DFT results

CaPt₄Ag (F4̄3m) was studied in MS-B86bl, where its formation energy equals -0.51 eV per atom.
CaPtAl (P4/nmm) was studied in DFT (r2SCAN), where its lattice constant a equals 4.228 Å, its lattice constant c equals 7.040 Å, its density equals 6.917 g/cm³ and its mean distance to the nearest neighbour equals 2.744 Å.
Hf₂CuPdAl₂ (C2/m) was studied in DFT (r2SCAN), where its formation energy equals -0.56 eV per atom.
Within hybrid DFT (HSE06), RaAlInTe4 (I222) (-1.2% uniaxial strain along [100]) is found to have a volume of 38.4 Å³ per atom.
Within rMS-RPBEl, Ba₅Ca (P4/mmm) is found to have a density of states within about 0.4 eV of the Fermi level of 1.533 states/eV per atom.
Ca₃Zn (Pm3̄m) (fixed Ca₃Mg cell) was studied in DFT (LDA) (remark: doubtful), where its mean Fermi velocity equals 2.982 10⁵ m/s.
Within MACE-MPA-0 (machine-learned potential), MgHgSn₂P₄ (I4̄) is found to have a lowest optical phonon at the zone centre (negative if imaginary) of 41.58 cm⁻¹.
Within hybrid DFT (HSE06), YAl₂S₃ (P3̄m1) is found to have a calculated band gap of 0.00 eV.
Within DFT (r2SCAN), GeSb₂Se₂Te₂ (R3̄m) (-2% (101̄0) biaxial strain) is found to have a density of states within about 0.2 eV of the Fermi level of 0.167 states/eV per atom, an energy relative to the unstrained cell of 6.055 meV/atom and a mean in-plane stress, positive in tension of -1.586 GPa.
Cr2InB2 (Cmmm) was studied in DFT (r2SCAN), where its formation energy equals -0.06 eV per atom.
WPt₂Al (P4/mmm) was studied in DFT (r2SCAN), where its calculated band gap equals 0.00 eV.
Within DFT (r2SCAN), Hf₂GaN (R3m) (P = 7.5 GPa) is found to have a lattice constant a of 3.147 Å, a lattice constant c of 20.72 Å, a density of 12.35 g/cm³, a mean distance to the nearest neighbour of 2.366 Å, a shortest distance from Hf to its first shell of neighbours of 2.200 Å and a longest distance from Hf to its first shell of neighbours of 2.233 Å.
In₃P₂Bi (I4̄m2) was studied in DFT-PBEsol (remark: without LO-TO splitting), where its highest zone-center phonon frequency equals 292 cm⁻¹.
Within hybrid DFT (HSE06), B₂S₃ (diboron trisulfide) (Cmc2₁) (uniaxial strain ∥ [100]: -0.5%) is found to have a calculated band gap of 3.03 eV. Experimentally, unstrained B2S3 (phase not stated) has a band gap of 3.7 eV.
MgSc₂N (R3̄m) was studied in DFT-PBEsol, where its density of states within about 0.2 eV of the Fermi level equals 0.698 states/eV per atom, its mean Fermi velocity equals 2.631 10⁵ m/s, its shear modulus (Hill average) equals 54.09 GPa, its Young's modulus (Hill average) equals 132.2 GPa, its elastic constant C11 equals 193.9 GPa and its elastic constant C12 equals 46.04 GPa.
Sn₂NiF₆ (P3̄) was studied in rVV10, where its volume equals 13.7 Å³ per atom.
HfTi₂In (P4/mmm) was studied in PBEsol+DMFT, where its calculated band gap equals 0.00 eV.
LuRuIrGa2 (I-4m2) (on the lattice of LaRuIrGa2) was studied in DFT-PBEsol, where its density of states within about 0.2 eV of the Fermi level equals 0.383 states/eV per atom, its Drude plasma energy (mean over directions) equals 2.170 eV, its Drude plasma energy (in the basal plane) equals 2.409 eV, its Drude plasma energy (along c) equals 1.587 eV, its resistivity times mean free path, ρλ (mean over directions) equals 42.38 10⁻¹⁶ Ω m² and its resistivity times mean free path, ρλ (in the basal plane) equals 34.19 10⁻¹⁶ Ω m².
MgCdSSe (R3m) (-1.5% biaxial strain in the (0001) plane) was studied in PBEsol+D3, where its volume equals 24.2 Å³ per atom.
Ag₂HgBr₂I₂ (P1) was studied in hybrid DFT (HSE06), where its lattice constant a equals 6.222 Å, its lattice constant b equals 6.380 Å, its lattice constant c equals 7.741 Å, its density equals 5.366 g/cm³ and its mean distance to the nearest neighbour equals 2.731 Å.
Within HSE12, Hf₂Mo (Cmcm) (uniaxial strain ∥ [010]: +1%) is found to have a volume of 20.1 Å³ per atom.
Within PET-OMat-S (machine-learned potential), Ca₂RuGa₃ (R3̄m) is found to have a volume of 19.4 Å³ per atom.
HfPt₂Ga (P6₃/mmc) was studied in BLYP, where its calculated band gap equals 0.00 eV.
Within PET-OMat-S+D3(BJ) (machine-learned potential), BaAg₂SiSe₄ (I4̄2m) is found to have a formation energy of -0.77 eV per atom.